Simulation summary

Compound, Symmetry, Theory, Phonon-limited resistivity at 300 K [μΩ cm], measured
α-Ta2C, #164, r²SCAN, 13.9, resistivity = 49 μΩ cm (293 K)
HoPt, Cmcm, r²SCAN, 14.3, -
Bi1 Sc2 Se1, #187, r²SCAN, 35.0, -
TiAl2, Cmmm, r²SCAN, 16.2, -